At the DFT (r2SCAN) level, the H_i–Va_C pair in diamond (C) (net spin 2 μB at charge -1 and 1 μB at charge -2) (remark: the carrier changes its orbital on the way; from an extrapolated curve; such barriers missed their lab check, and real ones can be far lower) shows a classical capture barrier from the configuration-coordinate curves (electron capture at charge -1) of 0.33 eV.
At the HSE06-D3(BJ)//r2SCAN+rVV10 with a ωB97M-V cluster correction level, the etch step (*Si)CH3 + *Si-H → *Si-*Si + CH4(g) (CH4 leaving, with a neighbour's H; once the site has reacted with 2 H2) on (000-1) face of 4H-SiC with one hydrogen atom bonded to every surface carbon atom (0.98 nm² cell) (remark: not checked against measurements; may include the relief of strain in an etched pit; on the hexagonally stacked one of this polytype's two terraces; other bonds change too) shows a reaction energy (to the adsorbed products, before desorption) of -0.78 eV.
According to PBEsol on rescaled r2SCAN geometries, an extra H atom in amorphous Ta75Si25 (in one cell, at the most stable site, with nearby atoms Ta 1.96, Ta 1.97, Ta 1.98, Ta 2.09 Å away, without zero-point energy) (remark: the same calculation in r2SCAN missed its lab check on diffusion barriers; a learned potential made the glass) has a solution energy at the most stable site (per atom, from H2 gas) of -0.64 eV.
According to DFT (r2SCAN), an O atom (bonded to 2 Ga and 2 Zn; 2.97 Å from the defect) at interstitial H (charge -1; as a hydroxyl; nearest metals Zn at 2.4 Å, Zn at 2.5 Å, Ga at 2.6 Å, Ga at 2.7 Å and Zn at 2.7 Å) in a-GaZnO (Ga:Zn = 1:1) (remark: such values missed their lab check; a learned potential made the glass; metals trap two of the electrons; includes a lasting rearrangement of the glass) has a quadrupole coupling C_Q of ¹⁷O of 2.66 MHz and a field-gradient asymmetry η of 0.87.
At the harmonic transition-state theory on RPBE//rev-vdW-DF2 level, SiH3N(CH3)2* → SiH2N(CH3)2* + H* over Si-terminated tetragonal WSi2(112) in the presence of 9.6 CO per nm² (1.24 nm² cell) (remark: the layer has a lower arrangement that the search missed; the barrier may be far too high, as the path may not begin at the reactant's lowest pose; the saddle has no imaginary mode on a rigid slab; the surface itself rearranges; counts from the reactant's rearranged layer; the search may have missed a lower arrangement of the layer; may include a further rebuilding of the surface; the layer is metastable; any barrier to entering the layer is left out; may be too fast, as any rise to the separated fragments isn't counted) shows a log10 of the reaction probability per collision from the gas (300 °C, if the layer doesn't block it) of -13.7.
According to hybrid DFT (HSE06), the F_O defect in a-Ga-Zn-O (Ga/Zn = 1/2) (at an O site originally bonded to Ga at 1.85 Å, Zn at 2.01 Å, Zn at 2.01 Å, Zn at 2.10 Å, Fermi level at the conduction band minimum, against ½F2 and ½O2) (remark: a learned potential made the glass; not checked against measurements; one site in one model; may include the glass's own relaxation) has a formation energy (charge +1) of -0.05 eV and a formation energy (charge -1) of -0.09 eV.
According to DFT (r2SCAN), an In atom (bonded to 5 O; 2.83 Å from the defect) at an O vacancy (charge 0; the missing O was bonded to 4 In; nearest metals In at 1.9 Å, In at 2.3 Å, In at 2.6 Å, In at 2.6 Å and In at 2.8 Å) in amorphous 3:1:1 indium-gallium-zinc oxide (remark: not checked against measurements; a learned potential made the glass; it may ionize in a larger cell; with the core hole its sign may differ) has an initial-state In 1s binding-energy shift (relative to its element's mean in the defect-free film) of -0.42 eV and an initial-state In 1s binding-energy shift (relative to the same atom without the defect) of 0.01 eV.
At the DLPNO-CCSD(T)/CBS//B3LYP-D4 plus ωB97M-V/SMD solvation level, the aqueous cleavage of the Si-Si bond of SiF3-SiH2CH3 (a cluster model of carbon-doped silicon) by water (3 further explicit waters, in pure water, associative path) (remark: this method missed its lab check; a lower path may exist) shows a Gibbs energy barrier at 25 °C (largest rise from the reactants or any minimum reached first) of 146.1 kJ/mol and a log10 of the Eyring rate per bond in s⁻¹ (25 °C, in pure water) of -12.8.
According to r2SCAN+rVV10, wurtzite GaN with Be on 4.17% of the cation sites and Ge on 4.17% of the cation sites (stress-free, one quasi-random Ga44Be2Ge2N48 cell, lowest unconstrained path found for polarization reversal in 48 formula units) has a volume per cation site (at the transition state) of 22.82 Å³, a c/a ratio (at the transition state) of 1.650 and a computed band gap (at the transition state) of 2.27 eV.
At the hybrid DFT (HSE06) level, As_Al in corundum (Al2O3) (net spin 1 μB at charge +1 and 0 μB at charge 0) (remark: one charge is never the lowest (negative U)) shows a mass-weighted displacement ΔQ between the charge states (+1/0) of 1.46 amu^½ Å and a largest displacement of an atom between the charge states (+1/0) of 0.14 Å.
According to hybrid DFT (HSE06), interstitial O near the GeO2/Ge(001) interface (5.2 Å into the amorphous GeO2 from interface 1, bonded to 1 Ge + 1 O at charge 0, bonded to 2 Ge at charge -2) (remark: one site in one model; the defect moves or rebonds away from this site; its depth differs with its charge; this method missed its lab check) has a transition level above valence band of Ge (0/-2) of 0.24 eV, a transition level below conduction band of Ge (0/-2) of 0.43 eV, a transition level above valence band of amorphous GeO2 (0/-2) of 3.64 eV and a transition level below conduction band of amorphous GeO2 (0/-2) of 1.55 eV.
At the DFT (PBEsol) level, the band of the O-H stretch of OH bonded to Ru and Si (one mode per cell) at the reacting site before the step O-Ru(EtCp)* + N2H4 → O-Ru(NHNH2)* + EtCpH (earlier: Ru(EtCp)(dmpd) binds at O-H and loses dmpd as Hdmpd; dmpd = 2,4-dimethylpentadienyl) on α-cristobalite SiO2(101) with 4.9 single silanols per nm² (1.6 nm² cell) (remark: not checked against measurements; another conformer than in r2SCAN+rVV10) shows an infrared intensity (per cell, field normal to the surface) of 2.1 km/mol.
At the r2SCAN on HSE06 geometries level, Cd_In in bixbyite In2O3 (charge +1, spin 1, on the In site with 6 O at a mean 2.19 Å, about C2 symmetry, nucleus: In with 6 O at 2.15 to 2.27 Å, 2.27 Å from the atom with the most spin, mean of 2 alike) (remark: a lower, rearranged state exists) shows a quadrupole coupling eQVzz/h of ¹¹⁵In of 153 MHz and a net spin on the atom (in its Voronoi cell) of -0.005 electrons.
According to r2SCAN+rVV10, a Ru atom (bonded to 4 C, and to 2 Si and 2 Ti of the surface) of intact adsorbed RuCp2 on bare C54-TiSi2(001) (coverage 0.64 per nm²) (remark: the thin slab distorts; the surface is metastable, as it has a lower form; partly dissociated, with a bond stretched by over 18%; a bond of the surface opens) has a height above the adsorbate-free surface's top heavy atom of 1.7 Å.
According to PBE0-D3(BJ)/SMD//B3LYP-D4, Ge–Ge bond cleavage by water in the Ge cluster model Ge(GeH3)(OH)F-GeH3 in the aqueous phase (3 further explicit waters, in pure water, associative path) (remark: this method missed its lab check; ωB97M-V's barriers for Ge and SiGe are far above those from measured etch rates) has a Gibbs energy barrier at 25 °C (largest rise from the reactants or any minimum reached first) of 133.1 kJ/mol and a log10 of the Eyring rate per bond in s⁻¹ (25 °C, in pure water) of -10.5.
At the DFT (r2SCAN) level, substitutional F at the O site in a-InGaZnO with In:Ga:Zn = 4:1:1 (at an O site originally bonded to In at 2.05 Å, In at 2.18 Å, In at 2.26 Å, In at 2.46 Å) (remark: a learned potential made the glass; not checked against measurements; one site in one model) shows a Fermi level, counted upwards from the conduction band minimum, at which the ion takes two electrons and parts into a neutral O vacancy and a distant ion (charge +1) of 1.20 eV.